First-principles data

crystal  space group  case  theory  result
TiNiSi-type OsNbSi  -  point defect V_Os×, osmium-rich environment  r2SCAN  defect formation energy 1.93 eV
In5LaSr2As6(11-20)  P3m1, trigonal  -  RPBE  nitrogen adsorption energy calculated with the RPBE functional 0.27 eV
Hf3Sc3Mg2N8  C2/m, monoclinic  -  r2SCAN  bulk modulus B0 214 GPa
Bi2BaO6  P-31m, trigonal  -  r2SCAN  enthalpy of formation -1.50 eV atom⁻¹